DFT results

## Mn7SiO12 (I41/acd)
AM05 results
site-resolved spin magnetic moment of Mn: 3.80 μ_B